{"compound": "o-HfO2", "space_group": "Pca2_1", "system": "fluorine at the oxygen position paired with silicon at the hafnium position (F_O–Si_Hf), charge 0, spin 1/2, on the O site with 3 Hf at a mean 2.10 Å, about C1 symmetry, nucleus: F with 2 Hf at 2.07 to 2.17 Å, part of the defect, 2.63 Å from the atom with the most spin", "method": "HSE06", "remark": "this charge is never the stable one; the electron may be partly the host's own", "net spin on the atom (in its Voronoi cell) [electrons]": 0.040, "net s spin on the atom (in its PAW sphere) [electrons]": 0.002, "net p spin on the atom (in its PAW sphere) [electrons]": 0.011}
{"compound": "4H-SiC", "system": "aluminum at the silicon position paired with fluorine at the carbon position (Al_Si–F_C), 4H polytype, charge +1, spin 1/2, on the hexagonal site of Si and the quasi-cubic site of C, about Cs symmetry, nucleus: Si with 4 C at 1.84 to 1.90 Å, 3.15 Å from the atom with the most spin", "method": "HSE06", "remark": "this charge is never the stable one", "net spin on the atom (in its Voronoi cell) [electrons]": 0.019, "net s spin on the atom (in its PAW sphere) [electrons]": 0.010, "net p spin on the atom (in its PAW sphere) [electrons]": 0.003, "net d spin on the atom (in its PAW sphere) [electrons]": 0.001}
{"compound": "monoclinic ZrO2", "space_group": "P21/c", "system": "La on Zr's site next to interstitial H, charge -1, spin 1/2, about C1 symmetry, nucleus: Zr with 7 O at 2.14 to 2.23 Å and 1 H at 2.37 Å, with the most spin", "method": "PBEsol on HSE06 geometries", "remark": "this charge is never the stable one", "net spin on the atom (in its Voronoi cell) [electrons]": 0.290}
{"compound": "Si", "system": "gallium at a substitutional site paired with chromium at an interstitial site (Ga_Si–Cr_i), charge 0, spin 5/2, about C3v symmetry, nucleus: Ga with 4 Si at 2.33 to 2.47 Å and 1 Cr at 2.51 Å, part of the defect, 2.51 Å from the atom with the most spin", "method": "DD-PBE0 on HSE06 geometries", "net spin on the atom (in its Voronoi cell) [electrons]": 0.073}
{"compound": "cubic Y2O3", "system": "oxygen self-interstitial paired with an oxygen self-interstitial (O_i–O_i), charge -1, spin 1/2, about C1 symmetry, nucleus: Y with 7 O at 2.22 to 2.47 Å, 2.31 Å from the atom with the most spin", "method": "PBEsol on HSE06 geometries", "remark": "this charge is never the stable one", "net spin on the atom (in its Voronoi cell) [electrons]": 0.010}